Computed values

Task: estimate the r²SCAN + T-matrix and Boltzmann transport result for Re substituting for Si in 3C-SiC (charge +1, 2 unpaired electrons, no free-carrier scattering, 1e20 defects/cm³) (remark: this method missed its lab check on dopants that give free carriers; the defect's scattering is probably a little low; leaves out scattering by the defect's spin or reorientation).
Answer: lattice thermal conductivity at 200 K 205 W/(m K), lattice thermal conductivity at 400 K 145 W/(m K) and lattice thermal conductivity at 600 K 110 W/(m K)